1. TiVAl<sub>2</sub> (P4/mmm): r2SCAN+SOC E<sub>form</sub> -0.36 eV per atom
2. ordered Mg<sub>0.75</sub>Zn<sub>0.25</sub>O (R-3m), uniaxial strain ∥ [1-100]: +1.6%: DFT-PBEsol mean atomic volume 9.5 A^3/atom
3. SrRuGa<sub>3</sub> (I4mm): AM05 density of states N(E) averaged over approximately E<sub>F</sub> ± 0.2 eV 0.543 states/eV per atom
4. Cs2LiIrCl6 (Fm-3m): SG4 E<sub>form</sub> -1.32 eV per atom
5. triclinic BeCdGeS3O (P1), -2% equibiaxial strain in (010): MACE-MPA-0 (machine-learned potential) strain energy per atom 4.949 meV/atom, average in-plane stress (σ<sub>xx</sub> + σ<sub>yy</sub>)/2 (tensile > 0) -2.108 GPa
6. HfGaS (P4/nmm): DFT-r2SCAN bulk resistivity at room temperature 23.4 μΩ cm
7. BeO (beryllium monoxide) (P4<sub>2</sub>/mnm), (110) biaxial strain, ε = -1%: CAM-B3LYP computed energy gap 12.74 eV [observed: unstrained BeO (P63mc): band gap = 10.5 eV]
8. SrLaAu<sub>2</sub>P<sub>2</sub> (P-3m1), uniaxial strain ∥ [11-20]: -1.2%: HSE12s mean atomic volume 22.6 A^3/atom